{"formula": "CH₃OH adsorbed on Ir(111) with a precoverage of 3.9 CO nm⁻²", "case": "1.03 nm² cell", "xc": "rev-vdW-DF2", "adsorbate net charge from Bader charge analysis [e]": 0.10, "work function change upon adsorption, ΔΦ [eV]": -0.61, "maximum harmonic vibrational wavenumber of the adsorbate [cm-1]": 3546}
{"formula": "CHNHC adsorbed on the Co/Si-terminated CoSi₂(110) surface", "xc": "rev-vdW-DF2", "adsorbate net charge from Bader charge analysis [e]": -1.85, "adsorption-induced work function change at a coverage of one adsorbate per 1.21 nm² [eV]": -0.35, "maximum harmonic vibrational wavenumber of the adsorbate [cm-1]": 3226}
{"formula": "CH₂CCH₂ on the Ni-terminated (100) surface of δ-Ni₂Si (axes b < a < c) bearing 7.6 Si atoms per nm²", "case": "1.05 nm² cell", "xc": "rev-vdW-DF2", "adsorbate net charge from Bader charge analysis [e]": -1.32, "work function change upon adsorption, ΔΦ [eV]": -0.48, "maximum harmonic vibrational wavenumber of the adsorbate [cm-1]": 3097}
{"formula": "adsorbed N atom on C₂H₅-precovered Ru(0001), C₂H₅ precoverage 4.9 × 10¹⁴ cm⁻²", "case": "1.02 nm² cell", "xc": "rev-vdW-DF2", "remark": "the layer has a lower arrangement that the search missed; the search may have missed a lower arrangement of the layer", "adsorbate net charge from Bader charge analysis [e]": -0.87, "work function change upon adsorption, ΔΦ [eV]": 0.12, "maximum harmonic vibrational wavenumber of the adsorbate [cm-1]": 552}
{"formula": "Rh(CH2CHCH2) adsorbed on Si-terminated MnP-type RhSi(011) (axes b < a < c) precovered with 6.3 Cl per nm²", "case": "1.58 nm² cell", "xc": "rev-vdW-DF2", "adsorbate net charge from Bader charge analysis [e]": -0.27, "work function change upon adsorption, ΔΦ [eV]": -0.31, "maximum harmonic vibrational wavenumber of the adsorbate [cm-1]": 3125}
{"formula": "SiH₂I adsorbed on the Si-terminated TaSi₂(101̄2) surface precovered with 11.8 Si atoms/nm²", "case": "1.53 nm² cell", "xc": "rev-vdW-DF2", "adsorbate net charge from Bader charge analysis [e]": 0.01, "work function change upon adsorption, ΔΦ [eV]": -0.22, "maximum harmonic vibrational wavenumber of the adsorbate [cm-1]": 2164}
{"formula": "OH on the clean zb-ZnS(110) surface", "case": "coverage 0.82 per nm², intact", "xc": "r2SCAN+rVV10", "remark": "the gap nearly closes, so it's sensitive to the cell and method", "Q_Bader(adsorbate), net [e]": -0.64, "change in vacuum level on adsorption [eV]": 0.12, "absolute value of the Hirshfeld magnetic moment on the adsorbate [μB]": 0.04}
{"formula": "CH₃C/Rh(100) adsorption system", "xc": "rev-vdW-DF2", "adsorbate net charge from Bader charge analysis [e]": -0.31, "adsorption-induced work function change at a coverage of one adsorbate per 1.16 nm² [eV]": -0.32, "maximum harmonic vibrational wavenumber of the adsorbate [cm-1]": 2972}
{"formula": "Al(CH3CH(CH2)CH3)3 adsorbed on Al-terminated RuAl(100) precovered with 6.2 CO per nm²", "case": "1.61 nm² cell", "xc": "rev-vdW-DF2", "remark": "the layer rearranges into a higher form than its reference, and a lower one may exist; an adsorbed state may be short-lived", "adsorbate net charge from Bader charge analysis [e]": -0.05, "work function change upon adsorption, ΔΦ [eV]": 0.06, "maximum harmonic vibrational wavenumber of the adsorbate [cm-1]": 3025}
{"formula": "surface-bound Al(CH₂CHCH₂)Cl on aluminum-terminated Ni₂Al₃(101̄1)", "xc": "rev-vdW-DF2", "adsorbate net charge from Bader charge analysis [e]": -1.66, "adsorption-induced work function change at a coverage of one adsorbate per 1.21 nm² [eV]": 0.30, "maximum harmonic vibrational wavenumber of the adsorbate [cm-1]": 3013}
{"formula": "CH₂NCH adsorbed on Al/Cu-terminated η2-CuAl(001) (axes b < c < a)", "xc": "rev-vdW-DF2", "adsorbate net charge from Bader charge analysis [e]": -1.67, "adsorption-induced work function change at a coverage of one adsorbate per 1.23 nm² [eV]": 0.01, "maximum harmonic vibrational wavenumber of the adsorbate [cm-1]": 3003}
{"formula": "Al(N(CH3)2)(dmap) adsorbed on Al-terminated NiAl(100)", "case": "dmap: 1-dimethylamino-2-propoxide", "xc": "rev-vdW-DF2", "adsorbate net charge from Bader charge analysis [e]": -0.73, "adsorption-induced work function change at a coverage of one adsorbate per 1.49 nm² [eV]": -1.52, "maximum harmonic vibrational wavenumber of the adsorbate [cm-1]": 3048}
{"formula": "Mo(acac)3 adsorbed on Mo(110) precovered with 8.0 CO per nm²", "case": "1.75 nm² cell, acac: acetylacetonate", "xc": "rev-vdW-DF2", "adsorbate net charge from Bader charge analysis [e]": -0.69, "work function change upon adsorption, ΔΦ [eV]": -1.71, "maximum harmonic vibrational wavenumber of the adsorbate [cm-1]": 3123}
{"formula": "CoCp2 adsorbed on hydroxylated β-Ga2O3(010), with 5.8 terminal OH and 5.8 bridging OH per nm²", "case": "coverage 0.73 per nm², intact", "xc": "r2SCAN+rVV10", "Q_Bader(adsorbate), net [e]": 0.11, "change in vacuum level on adsorption [eV]": -0.38, "absolute value of the Hirshfeld magnetic moment on the adsorbate [μB]": 0.92}
{"formula": "Mo(NH₃)(PF₃)₃ on β-Mo₂N(001) with both Mo and N atoms in the terminating layer", "xc": "rev-vdW-DF2", "remark": "some starts fell apart, so it may be short-lived", "adsorbate net charge from Bader charge analysis [e]": -0.84, "adsorption-induced work function change at a coverage of one adsorbate per 1.62 nm² [eV]": 0.64, "maximum harmonic vibrational wavenumber of the adsorbate [cm-1]": 3407}
{"formula": "acetylacetone (enol) adsorbed on Cu(100), with half a layer of Cl in fourfold hollows (c(2×2))", "case": "coverage 0.99 per nm², intact", "xc": "r2SCAN+rVV10", "Q_Bader(adsorbate), net [e]": 0.00, "adsorption-induced work function change [eV]": 0.04}
{"formula": "EtSH adsorbed on β-Si3N4(0001) with 6.0 Si-H and 6.0 NH per nm²", "case": "coverage 0.67 per nm², intact", "xc": "r2SCAN+rVV10", "Q_Bader(adsorbate), net [e]": 0.02, "change in vacuum level on adsorption [eV]": -0.28}
{"formula": "SiH₃SiH₂ on Co/Si-terminated CoSi(100) with preadsorbed Cp (1.9 nm⁻²)", "case": "1.56 nm² cell", "xc": "rev-vdW-DF2", "adsorbate net charge from Bader charge analysis [e]": -0.02, "work function change upon adsorption, ΔΦ [eV]": 0.09, "maximum harmonic vibrational wavenumber of the adsorbate [cm-1]": 2075}
{"formula": "atomic I adsorbed on Si-terminated C54-TiSi2(111) precovered with 3.9 (Cp) per nm²", "case": "1.82 nm² cell", "xc": "rev-vdW-DF2", "remark": "the surface itself rearranges; the layer has a lower arrangement that the search missed", "adsorbate net charge from Bader charge analysis [e]": -0.39, "work function change upon adsorption, ΔΦ [eV]": 0.02, "maximum harmonic vibrational wavenumber of the adsorbate [cm-1]": 124}
{"formula": "HNMe2 adsorbed on bare amorphous HfO2", "case": "coverage 0.84 per nm², intact", "xc": "r2SCAN+rVV10", "remark": "one small patch, and a learned potential made the glass", "Q_Bader(adsorbate), net [e]": 0.11, "change in vacuum level on adsorption [eV]": -0.83}
{"formula": "CH2CH adsorbed on Al-terminated D023-ZrAl3(110)", "xc": "rev-vdW-DF2", "adsorbate net charge from Bader charge analysis [e]": -1.09, "adsorption-induced work function change at a coverage of one adsorbate per 1.47 nm² [eV]": -0.16, "maximum harmonic vibrational wavenumber of the adsorbate [cm-1]": 3081}
{"formula": "C₂H₄ adsorption on clean P6_3mc ZnO(101̄0)", "case": "coverage 0.75 per nm², intact", "xc": "r2SCAN+rVV10", "Q_Bader(adsorbate), net [e]": 0.11, "change in vacuum level on adsorption [eV]": -0.48}
{"formula": "SiH₄ adsorbed on a silicon-terminated Mo₃Si(110) slab precovered with 17.7 fluorine atoms per nm²", "case": "1.35 nm² cell", "xc": "rev-vdW-DF2", "remark": "the surface itself rearranges; it may split as it lands", "adsorbate net charge from Bader charge analysis [e]": 0.02, "work function change upon adsorption, ΔΦ [eV]": -0.03, "maximum harmonic vibrational wavenumber of the adsorbate [cm-1]": 2188}
{"formula": "SiH2(NEt2)2 adsorbed on α-cristobalite SiO2(101) with 4.9 F per nm²", "case": "coverage 0.61 per nm², intact", "xc": "r2SCAN+rVV10", "Q_Bader(adsorbate), net [e]": 0.05, "change in vacuum level on adsorption [eV]": -0.33}
{"formula": "SiH3(NMe2) adsorbed on hydroxylated monoclinic ZrO2(001), with 7.5 bridging OH per nm²", "case": "coverage 0.93 per nm², intact", "xc": "r2SCAN+rVV10", "remark": "at best metastable, as a reacted form is lower in r2SCAN+rVV10", "Q_Bader(adsorbate), net [e]": 0.21, "change in vacuum level on adsorption [eV]": -0.06}
{"formula": "MoCl₅ on a-Al₂O₃ with 7.2 F per nm²", "case": "coverage 0.90 per nm², intact", "xc": "r2SCAN+rVV10", "remark": "one small patch, and a learned potential made the glass; the surface is metastable, as it has a lower form; at best metastable, as a reacted form is lower in r2SCAN+rVV10", "Q_Bader(adsorbate), net [e]": 0.01, "change in vacuum level on adsorption [eV]": -0.67, "absolute value of the Hirshfeld magnetic moment on the adsorbate [μB]": 0.97}
{"formula": "SiH3CH3 adsorbed on Si-terminated tetragonal MoSi2(112) precovered with 2.4 (CH3)3CN per nm²", "case": "1.65 nm² cell", "xc": "rev-vdW-DF2", "adsorbate net charge from Bader charge analysis [e]": 0.00, "work function change upon adsorption, ΔΦ [eV]": -0.03, "maximum harmonic vibrational wavenumber of the adsorbate [cm-1]": 3032}
{"formula": "SiHCl₃ adsorbed on the mixed nickel/silicon-terminated (111) face of NiSi already covered with 6.9 chlorine atoms per square nanometer", "case": "1.16 nm² cell", "xc": "rev-vdW-DF2", "adsorbate net charge from Bader charge analysis [e]": 0.00, "work function change upon adsorption, ΔΦ [eV]": 0.18, "maximum harmonic vibrational wavenumber of the adsorbate [cm-1]": 2203}
{"formula": "Hf(MeCp)2 adsorbed on Si-terminated HfSi(210) (axes b < c < a)", "xc": "rev-vdW-DF2", "adsorbate net charge from Bader charge analysis [e]": 0.26, "adsorption-induced work function change at a coverage of one adsorbate per 2.14 nm² [eV]": -0.80, "maximum harmonic vibrational wavenumber of the adsorbate [cm-1]": 3149}
{"formula": "TaCl₅ on bare C-type (bixbyite) In₂O₃(111)", "case": "coverage 0.56 per nm², intact", "xc": "r2SCAN+rVV10", "remark": "partly dissociated, with a bond stretched by over 18%; at best metastable, as a reacted form is lower in r2SCAN+rVV10", "Q_Bader(adsorbate), net [e]": -0.21, "change in vacuum level on adsorption [eV]": 0.68}